Simulation summary

Crystal & Symmetry & System & Functional & Remark & Result \\
\hline
OH-terminated amorphous SiO2 (4.1 OH nm⁻²) & - & reaction [C2H3O2]* + MoO2Br2 → Br* + [C2H3O2]MoO2Br at a full inhibitor layer of acetic acid (bound by AcOH + OH* → C2H3O2* + H2O; 3.4 per nm²), less one molecule per cell,, 1.45 nm² surface unit cell & r2SCAN+rVV10 & not checked against measurements; one patch of a glass that a learned potential made; the slab has a lower form & ETS − E(separated reactants) 1.05 eV; reaction barrier from the adsorbed state 1.89 eV; energy of the adsorbed products relative to the separated reactants -0.25 eV; ΔE, separated reactants → separated products 0.47 eV \\
Si(100)-(2×1), with one H on each dimer atom & - & F atom (in F4S, which has no bond to the surface; bonded to S; F-S 1.68 Å; one of 2 alike) of reacted SF6 (split into F4S (with no bond to the surface) and 2 × F (on Si)), coverage 0.85 per nm² & r2SCAN on r2SCAN+rVV10 geometries & other products may be lower; less sure, as electrons probably drifted into a level that the hole pulls down & Bader charge of F with the core hole (hole charge included) 0.03 e; number of electrons gained by the adsorbate on core-hole formation from Bader analysis, which overestimates the charge transfer 0.11 \\
2×1-reconstructed Si0.5Ge0.5(100) surface, one H per dimer atom, after 0.8 H per square nanometre are replaced by Br & - & reaction H(surface) + HBr(g) → Br(surface) + H2(g), surface unit cell of 1.23 nm² & HSE06//r2SCAN+rVV10 & r2SCAN+rVV10 missed its lab check on metals; one random arrangement of the alloy & avg. reaction energy, zero to current coverage -0.72 eV \\
hydroxylated α-Al2O3(0001), with 15.3 bridging OH per nm² & - & band of the Si-O stretch of O bonded to two Al and Si (one mode per cell) at the reacting site after the step O-H* + SiCl4 → O-SiCl3* + HCl, 1.4 nm² cell & DFT (PBEsol) & the product may have lower forms & average length of the stretching bonds 1.591 Å \\
C & Fd-3m, #227 & interstitial nitrogen & hybrid DFT (HSE06) & - & shortest N–C separation, defect charge +1 1.25 Å; shortest N–C separation, defect charge 0 1.27 Å; shortest N–C separation, defect charge -1 1.27 Å \\
low-density a-InGaZnO4 model with ρ = 5.53 g·cm⁻³ & - & O atom (bonded to 4 In at 2.16 to 2.41 Å), quenched, defect-free, sample ID 2 & HSE06 on r2SCAN geometries & such values missed their lab check; a learned potential made the glass & C_Q(¹⁷O) -1.86 MHz \\
acetic acid adsorbed on fluorinated monoclinic HfO2(-111), with 18.3 F per nm² & - & undissociated, 0.76 molecules/nm² & RPBE-D3//r2SCAN+rVV10 & not checked against measurements; the surface is metastable, as it has a lower form; a bond of the surface opens & E_ads (negative for stable adsorption) -0.94 eV \\
amorphous 1:2:1 indium-gallium-zinc oxide & - & In atom (bonded to 5 O; 3.96 Å from the defect) at an O vacancy (charge 0; the missing O was bonded to 1 In, 2 Ga and 1 Zn; nearest metals Ga at 1.6 Å, In at 1.7 Å, Ga at 2.5 Å, Zn at 2.6 Å and In at 3.8 Å) & HSE06 on r2SCAN geometries & such values missed their lab check, which had only other elements; a learned potential made the glass & ¹¹⁵In quadrupole coupling C_Q (eQV_zz/h) -317 MHz \\
RbAu4In2 & I4/mcm & r2SCAN structure & LAK + Boltzmann transport with a constant mean free path & the same calculation in r2SCAN missed its lab check; the mean Hall coefficient's sign depends on the scattering that is assumed; so anisotropic that a polycrystal's value can lie far from the mean & initial slope dρ_H/dB of the ordinary Hall resistivity for B ∥ a at 295 K (negative if electron-like) -6.70 ×10⁻¹⁰ m³/C; ordinary part of the weak-field Hall coefficient at 295 K for H//c (RH < 0 if electron-like) 0.928 ×10⁻¹⁰ m³/C; ordinary ⟨RH⟩ (295 K, B → 0, orientation average) -4.16 ×10⁻¹⁰ m³/C \\
clean (0001) surface of ruthenium & - & reaction [C7H5O]* + HfCl4 → Cl* + [C7H5O]HfCl3* at a full inhibitor layer of benzaldehyde (bound by benzaldehyde → C7H5O* + ½ H2; 2.5 per nm²), 1.57 nm² slab cell, gas phase at 10 Pa & transition-state theory on optB88-vdW//r2SCAN+rVV10 & not checked against measurements; an unconfirmed saddle; with estimated vibrations & activation energy for reaction out of the adsorbed state from the Arrhenius equation at 250 °C 1.10 eV; log10 k_fwd (k_fwd in s⁻¹, adsorbed reactant) at 250 °C 2.5; common logarithm of the rate coefficient for the reverse process (per second) at 250 °C 2.4; base-10 logarithm of the per-site forward rate in s⁻¹ at 250 °C, assuming no reverse reaction 0.2 \\
pristine p(2×2)-reconstructed Ge(100) with buckled dimers & - & Cl atom (bonded to Mo, and to Ge of the surface) of intact adsorbed MoO2Cl2, adsorption density 0.78 nm⁻² & r2SCAN ΔSCF on r2SCAN+rVV10 geometries & its lab check passed, but had no case like this & EB(Cl 2p3/2) (adsorbate-free surface E_vac = 0, calibrated to one experimental line) 203.84 eV \\
pseudomorphic Co on Ag(100) & - & - & DFT (PBEsol) & the same calculation in r2SCAN+rVV10 missed its lab check on wetting & differential formation energy per atom of monolayer 1, unstrained bulk metal reference (wetting if negative) 1.72 eV; layer 2 addition energy per atom, relative to the equilibrium bulk metal -0.34 eV; layer 3 addition energy per atom, relative to the equilibrium bulk metal 0.30 eV; change in surface free energy from the first ML at 0 K, with the metal chemical potential set to the bulk metal 3.36 J m-2; Eb(1 ML) = (E_slab + N E_atom − EML/slab)/N 4.10 eV; burial energy per atom of the first monolayer, below the substrate's top layer -0.62 eV \\
gaseous CF3CF2CH3⁺ & - & doublet, cation of: 1,1,1,2,2-pentafluoropropane & ωB97X-D3(BJ) & - & zero-point vibrational energy 1.736 eV \\
interstitial H in amorphous In-Zn oxide (In:Zn = 2:1) & - & 168-atom sample no. 4 & DFT (r2SCAN) & a learned potential made the glass; not checked against measurements; the RPA puts such levels lower in energy; the trap may ionise in a larger cell & defect level +1/-1 below EC (positive = below the CBM), with each charge state at its minimum-energy site -1.14 eV \\
isolated Rb⁰–Hf⁰ atom pair & - & lowest-energy state found, with respect to the isolated atoms & scalar-relativistic Hartree-Fock & not checked against measurements; lacks spin-orbit coupling, which matters here & interaction energy ΔE_int at 3 Å 0.599 eV \\
amorphous 1:3:2 indium-gallium-zinc oxide & - & O atom (bonded to 1 Ga and 2 Zn; to 1 Ga and 3 Zn without the defect; 1.80 Å from the defect) at an O vacancy holding one H (charge +1; as H on metal; the missing O was bonded to 1 In, 1 Ga and 2 Zn; nearest metals Ga at 1.8 Å, Zn at 1.9 Å, In at 2.4 Å, Zn at 2.6 Å and Ga at 3.6 Å) & LAK on r2SCAN geometries & such values missed their lab check; a learned potential made the glass & C_Q(¹⁷O) 4.26 MHz \\
wurtzite-phase AlN in which phosphorus occupies 4.17% of the anion positions & - & unstrained Al48P2N46 supercell & DFT (r2SCAN) & - & open-circuit LA velocity along c, vL^D 11.07 km/s \\
the intermediate in the aqueous cleavage of the Si-O bond of Si(CH2NH2)(OH)2-OSiH3 (a cluster model of a low-k film or a silane's monolayer) by HF2⁻ & - & 3 further explicit waters, etchant at 1 mol/L, associative path; at this point: adduct & ωB97M-V/SMD//B3LYP-D4 & - & Si–O(leaving group) Wiberg bond index 0.51; partial charge on the central Si from IAO population analysis 1.82 e; net atomic charge of the leaving O from IAO population analysis -1.03 e; Si-F Wiberg bond order (new bond) 0.46 \\
2H-WS2 (P63/mmc) with Nb on 12.5% of the W sites (2.3×10²¹ cm⁻³) & - & bulk layered crystal, periodic array of neutral dopants, at the undoped r2SCAN+rVV10 lattice, no spin-orbit coupling & LAK on r2SCAN+rVV10 geometries & not checked against measurements & host-core-aligned shift of the valence band maximum (VBM) with doping 0.236 eV; Bloch spectral weight of the VB edge 94 %; niobium character of the valence band edge 12 %; host-core-aligned shift of the conduction band minimum (CBM) with doping 0.104 eV; spectral weight retained by the conduction band edge 93 %; proportion of the CBM wavefunction residing on Nb 2.5 % \\
one Co atom adsorbed on 2% biaxially tensile-strained free-standing monolayer h-BN with a single B vacancy & - & - & HSE06+rVV10 on r2SCAN+rVV10 geometries & the same calculation in r2SCAN+rVV10 missed its lab check & binding energy at the global-minimum site with respect to the free atom, positive if bound 7.91 eV; ΔETS for atom permeation, referenced to the gas-phase atom -7.78 eV; energy relative to an adatom on the pristine sheet at its deepest site -7.59 eV; transition-state energy of through-layer migration, adatom on the pristine layer as reference -7.46 eV \\
amorphous 2:2:1 indium-gallium-zinc oxide & - & O atom (bonded to 1 In and 2 Ga; to 2 In and 2 Ga without the defect; 3.44 Å from the defect) at interstitial H (charge -1; as a hydroxyl; nearest metals Ga at 2.3 Å, In at 2.7 Å, Ga at 2.9 Å, In at 2.9 Å and Ga at 2.9 Å) & DFT (r2SCAN) & such values missed their lab check; a learned potential made the glass; metals trap two of the electrons, and in HSE06 such forms are almost never as stable as charge +1 & C_Q(¹⁷O) -3.65 MHz; ηQ 0.88 \\
clean (110) surface of molybdenum & - & tetrakis(dimethylamido)hafnium adsorbed on a full inhibitor layer of butanal (bound by butanal → C4H7O* + ½ H2; 5.9 per nm²), 1.54 nm² surface unit cell & rev-vdW-DF2//r2SCAN+rVV10 & not checked against measurements & molecular adsorption energy, E(surface + molecule) − E(surface) − E(molecule) -0.52 eV \\
Si dangling bond back-bonded to one Ge, one O and one Si near the interface of HfO2/SiO2 on Si0.75Ge0.25(001) pseudomorphically strained to Si & - & 0.6 Å into the Si0.75Ge0.25 from interface 1, the upper (001) face of Si0.75Ge0.25 against SiO2, total charge -1, reaction: Si-H + H in a bond of the channel → bare Si + H2 & DFT (r2SCAN) & one path at one site in one model; the bonds that change differ from those named; an end point may not be fully relaxed; more than one step, with one saddle converged; the same calculation in HSE06 missed its lab check & energy of the transition state relative to the neutral dangling bond alone, H2 in the gas and an electron at the conduction edge of Si0.75Ge0.25 1.13 eV \\
amorphous 1:1:2 indium-gallium-zinc oxide & - & Ga atom (bonded to 4 O; 3.62 Å from the defect) at an O vacancy holding two H (charge +2; as one H on metal and a hydroxyl; the missing O was bonded to 1 In and 3 Zn; nearest metals Zn at 2.0 Å, Zn at 2.0 Å, In at 2.1 Å, Zn at 2.4 Å and Zn at 3.6 Å) & HSE06 on r2SCAN geometries & such values missed their lab check; a learned potential made the glass; the sign means little, as η is near 1 & ⁷¹Ga quadrupole coupling constant (C_Q) -18.6 MHz \\
isolated Zn⁰–Ga⁰ atom pair & - & lowest-energy state found, with respect to the isolated atoms & scalar-relativistic Hartree-Fock & not checked against measurements & interaction energy ΔE_int at 0.6 Å 810.4 eV; interaction energy ΔE_int at 0.7 Å 470.2 eV; interaction energy ΔE_int at 0.8 Å 282.6 eV; interaction energy ΔE_int at 0.9 Å 172.8 eV; interaction energy ΔE_int at 1 Å 102.4 eV; interaction energy ΔE_int at 1.1 Å 62.73 eV \\
amorphous AlOF & - & ligand transfer F* + Hacac → acac* + HF, which hands acac to a top Al atom (originally bonded to 4 F and 2 O), 1.39 nm² cell & transition-state theory on HSE06-D3(BJ)//r2SCAN+rVV10 & r2SCAN+rVV10 missed its lab check on barriers; a higher saddle may lie on the way; a lower path may exist; one site of one small amorphous model; the barrier may be largely the molecule's release from another site; the starting site has a lower form & base-10 logarithm of the forward rate constant in s⁻¹ at 150 °C, with the adsorbed state as the initial state -10.6; base-10 logarithm of the forward rate constant in s⁻¹ at 250 °C, with the adsorbed state as the initial state -6.1; base-10 logarithm of the forward rate constant in s⁻¹ at 350 °C, with the adsorbed state as the initial state -3.1 \\
Ir(CH2CHCH2)(CO)3* + O* → Ir(CO)3* + CH2CH(CH2)O* on Ir(211) & - & - & rev-vdW-DF2 & this method puts whole depositions too far uphill & ΔE_rxn (species adsorbed separately) -1.02 eV \\
hafnium vacancy on the Al/Hf-terminated (111) face of HfAl in the CrB structure & - & without reconstruction, thermodynamically most stable termination & DFT (PBEsol) & the same calculation in r2SCAN missed its lab check on pure metals' adatoms; its lowest form is Al vacancy plus Al on Hf's site & migration energy along [10-1] 1.72 eV; diffusion activation energy Q = E_f + Em along [10-1], stoichiometric crystal at 300 °C 2.49 eV; migration energy barrier Em along [10-1] with respect to the path's lowest metastable configuration 1.53 eV \\
GaAs & - & arsenic vacancy neighboring a carbon-on-arsenic substitution, lowest-energy configuration for each charge state & hybrid DFT (HSE06) & - & formation energy relative to the unstrained crystal at -1.5% hydrostatic volume strain, defect charge 0 -250 meV; formation energy relative to the unstrained crystal at +1.5% hydrostatic volume strain, defect charge 0 227 meV; change in defect formation energy at -2% biaxial strain in the (001) plane, most favorable orientation, charge state 0 -567 meV; change in defect formation energy at +2% biaxial strain in the (001) plane, most favorable orientation, charge state 0 203 meV; change in defect formation energy at -1% strain under uniaxial stress along [110] for charge state 0, most favorable orientation -191 meV; change in defect formation energy at +1% strain under uniaxial stress along [110] for charge state 0, most favorable orientation 34 meV \\
clean (111) surface of platinum & - & reaction Mo(MeCp)(CO)2(NO) → C8H6MoNO3* + H* (by C-H scission; Mo(MeCp)(CO)2(NO) = dicarbonyl(methylcyclopentadienyl)(nitrosyl)molybdenum), 1.07 nm² slab cell, gas phase at 10 Pa & transition-state theory on rev-vdW-DF2//r2SCAN+rVV10 & this method missed its lab check on sticking probabilities; assumes that the H is carried off; its electronic state is in doubt; with estimated vibrations & base-10 logarithm of the per-site net rate in s⁻¹ at 150 °C, assuming no competing reactions 3.3; base-10 logarithm of the per-site net rate in s⁻¹ at 250 °C, assuming no competing reactions 4.1; base-10 logarithm of the per-site net rate in s⁻¹ at 350 °C, assuming no competing reactions 4.1; base-10 logarithm of the per-site net rate in s⁻¹ at 450 °C, assuming no competing reactions 4.1 \\
C2H4 on fluorinated wurtzite ZnO(10-10) with 11.9 F/nm² & - & undissociated, 0.75 molecules/nm² & r2SCAN+rVV10 & the surface is metastable, as it has a lower form; a bond of the surface opens & E_def(surface) 0.65 eV; distortion energy of the adsorbate, E_dist,ads 0.02 eV; adsorbate-slab interaction energy, excluding deformation energies -1.33 eV; non-local van der Waals contribution to the adsorption energy -0.11 eV; change in zero-point energy upon adsorption 0.07 eV; highest harmonic wavenumber of the adsorbate 3224 cm⁻¹ \\
organosilicate glass (SiCOH) with CH2 as a quarter of its bridges (modelled as Si32C16O48H32) & - & one CO molecule, at one cell's lowest site, centred 2.88 Å from the nearest atom of the undisturbed glass, closest contact O to H 2.58 Å & PBE0-D3(BJ) on r2SCAN+rVV10 geometries & not checked against measurements; the glass is a bond-switching model & insertion energy (from the gas phase, negative when bound) -0.34 eV \\